Calculated properties

LAK on r²SCAN geometries run on InGaZnO₄ in a low-density amorphous state at 5.24 g/cm³, Zn atom (bonded to 4 O; 3.34 Å from the defect) at an O vacancy holding one H (charge +1; as H on metal; the missing O was bonded to 1 In, 2 Ga and 1 Zn; nearest metals Ga at 2.0 Å, Ga at 2.0 Å, Zn at 2.1 Å, In at 2.4 Å and Zn at 3.7 Å) (remark: such values missed their lab check; a learned potential made the glass; the structure isn't a minimum in HSE06) finished: ⁶⁷Zn C_Q = -24.0 MHz